Simulation summary

dissociation of adsorbed CH2OH into adsorbed HCHO and H on the Ni/Si-terminated NiSi(111) surface by rev-vdW-DF2 (remark: this method missed its lab check) => activation energy from the adsorbed reactant 0.34 eV
amorphous Al2O3 with 7.2 OH groups/nm², S atom (in a molecule with no bond to the surface; bonded to H and C) of intact adsorbed PhSH, adsorption density 0.90 nm⁻² by HSE06 ΔSCF on r²SCAN+rVV10 geometries (remark: its lab check passed, but had no case like this; one small patch, and a learned potential made the glass; the surface is metastable, as it has a lower form) => S 2p3/2 binding energy (referenced to the vacuum level of the adsorbate-free surface, calibrated to one measured line) 169.58 eV
diamond cubic Si in Fd-3m, N on Si's site, charge 0, spin 1/2, about C3v symmetry, nucleus: Si with 4 Si at 2.35 Å, 3.73 Å from the atom with the most spin, mean of 3 alike by r²SCAN on HSE06 geometries => spin density integrated over the atom's Voronoi cell 0.034 electrons
ionizing electron collision with gas-phase C2F5CH=CH2 that yields the CH2CHCF2CF2 cation, a neutral F atom and 2 free electrons, parent molecule: 3,3,4,4,4-pentafluoro-1-butene by r²SCAN-D4//ωB97X-D3(BJ) => thermochemical reaction threshold ΔE(0 K) 13.51 eV
pyridine on clean Al(111), non-dissociative adsorption, θ = 0.91 nm⁻² by rev-vdW-DF2 (remark: the same calculation in r2SCAN+rVV10 missed its lab check) => E_slab+ads − E_slab − E_ads,free -0.89 eV
amorphous HfAl2O5, reaction Al-O + NH3 → Al-NH2 + H-O of one molecule with one Al-O bond, at one 1.82 Å bond picked as typical, with the attacked Al bonded to 5 O, and the leaving O to 3 Al at angles of 98° and 132° to the bond by transition-state theory on r²SCAN+rVV10 (remark: not checked against measurements; a learned potential made the glass; other bonds change too; may be several orders of magnitude too high; the search is unsure in glasses with a metal; includes the molecule's move from another atom, where it may react more easily; the attacked bond doesn't fully break; no tunnelling or back reaction) => log10 of the first-order rate constant in s⁻¹ at 25 °C for a molecule adjacent to the bond -11.2
Si2N2O (amorphous), reaction Si-O + H2 → Si-H + H-O of one molecule with one Si-O bond, bond with the minimum transition-state energy among those sampled by PBE0-D3(BJ) on r²SCAN+rVV10 geometries (remark: barely checked against measurements; a learned potential made the glass; probably about 0.2 eV too low, to judge by coupled cluster on molecules; the attacked bond doesn't fully break) => activation energy relative to the molecule's lowest-energy state next to the bond 1.66 eV
amorphous In-Ga-Zn oxide (In:Ga:Zn = 10:1:1), O atom (bonded to 3 In and 1 Zn; 3.95 Å from the defect) at an O vacancy (charge 0; the missing O was bonded to 2 In and 1 Zn; nearest metals In at 1.7 Å, In at 1.9 Å, Zn at 2.1 Å, In at 3.4 Å and In at 3.5 Å) by r2SCAN (remark: not checked against measurements; a learned potential made the glass; it may ionize in a larger cell; with the core hole its sign may differ) => initial-state chemical shift of the O 1s binding energy from its mean in the defect-free film 0.37 eV, change in the atom's initial-state O 1s binding energy on introducing the defect 0.16 eV
amorphous 1:2:1 indium-gallium-zinc oxide, Ga atom (bonded to 4 O; 3.91 Å from the defect) at an O vacancy holding one H (charge -1; as H on metal; the missing O was bonded to 1 In and 2 Ga; nearest metals In at 1.6 Å, Ga at 1.7 Å, Ga at 2.0 Å, Zn at 3.4 Å and In at 3.8 Å) by r2SCAN (remark: not checked against measurements; a learned potential made the glass; metals trap two of the electrons, and in HSE06 such forms are almost never as stable as charge +1; without the cell's charged background, about 0.2 eV higher per unit of positive charge; with the core hole its sign may differ) => initial-state chemical shift of the Ga 1s binding energy from its mean in the defect-free film -0.25 eV, change in the atom's initial-state Ga 1s binding energy on introducing the defect -0.12 eV
ring-opening step cyclo[C(C)CHCHCHCH]* -> CHCHCHCHCC* on the Mo(110) surface by harmonic transition-state theory on rev-vdW-DF2 (remark: this method missed its lab check on barriers) => log10 k_f(200 °C) in s⁻¹ 9.1, log10 k_f(300 °C) in s⁻¹ 9.8, log10 k_f(400 °C) in s⁻¹ 10.3, log10 of the reverse rate constant in s⁻¹ at 300 °C 4.5
gas-phase reaction GaMe2Cl + HF → GaMeFCl + CH4 by r²SCAN-D4//PBE0-D3(BJ) (remark: not checked against measurements; the barrier from the reactants' complex may be much higher) => ΔH‡ (298 K), one step, relative to separated reactants 16.3 kJ/mol
the aqueous equilibrium [Cu(H2O)6]²⁺ + F⁻ ⇌ [CuF(H2O)5]⁺ + H2O by PBE0-D3(BJ)/SMD//B3LYP-D4 with no outer waters (remark: the same calculation in ωB97M-V/SMD missed its lab check; the method's mean absolute error on like measurements is 8.8 log units) => log₁₀ K_bind (25 °C) 16.0
amorphous HfO2 with 6.7 OH per nm², reaction O-H* + HfCp(NMe2)3 → O-Hf(C5H5)(NMe2)2* + HNMe2 (HfCp(NMe2)3 = (cyclopentadienyl)tris(dimethylamido)hafnium) at a full inhibitor layer of ethanol (bound by EtOH + OH* → C2H5O* + H2O; 5.9 per nm²), less one molecule per cell,, 1.19 nm² cell, gas at 10 Pa by transition-state theory on HSE06-D3(BJ)//r²SCAN+rVV10 (remark: not checked against measurements; one patch of a glass that a learned potential made; with estimated vibrations) => E_a(from adsorbed state, 250 °C) in the Arrhenius rate law 2.18 eV, log10(k/s⁻¹) from the adsorbed state at 250 °C -12.9, log10 of the fraction of impinging molecules that react at 250 °C -25.2
an interstitial O2 molecule in amorphous In-Zn oxide (In:Zn = 5:1), at a site beside a void where it rests at charge 0 as a triplet O2 molecule, with O bonded to no metal, and O bonded to no metal by r2SCAN (remark: a learned potential made the glass; not checked against measurements, and a related check on crystals missed; one site in one model; in a larger cell the conduction band may take its electrons) => U_eff 0.03 eV
clean (111) surface of iridium, O atom (in O2; bonded to O, and to Ir of the surface) of reacted O3 (split into O2 (on Ir) and O (on Ir)), adsorption density 0.98 nm⁻² by r²SCAN on r²SCAN+rVV10 geometries (remark: other products may be lower) => O Bader charge (ground state) -0.37 e, Q_Bader of O (final state, incl. core-hole charge) -0.30 e, ΔN_Bader of the adsorbate (core-hole state minus ground state, overestimates charge transfer) 0.85
rearranged form of amorphous Si3N4 with F and NH, one impact of a neutral 25 eV Ar atom, incident along the normal, aimed at a point 0.1 Å from the highest Si atom, on a line that passes 0.69 Å from F 0.6 Å above the top and 0.10 Å from Si 0.8 Å below the top, slab at 0 K by RPBE on r²SCAN geometries (remark: not checked against measurements; one trajectory, not a mean; a learned potential made the glass) => E(relaxed slab) + E(departed species at rest) − E(initial slab) − E(free projectile) 3.48 eV